Calculated properties

According to TASK on r2SCAN+rVV10 geometries, an orthorhombic (Pca2_1) Hf₀.₅Zr₀.₅O₂(001) ferroelectric capacitor with Ta-terminated TaN(111) electrodes at zero bias (8 cation planes thick, ordered alloy, rock-salt TaN strained to fit the film, abrupt single-domain model, polarization counted from cubic fluorite, with 1/2 O added for each outermost cation at its top interface, polarized toward the top interface) (remark: the same calculation in HSE06 missed its lab check; an electrode reconstructed) has a Φ_n (P pointing away from the interface) of 1.27 eV, an electron barrier height for polarization directed toward the interface of 1.36 eV, a hole barrier height for polarization directed away from the interface of 4.08 eV and a p-type Schottky barrier with polarisation pointing towards the interface of 4.00 eV.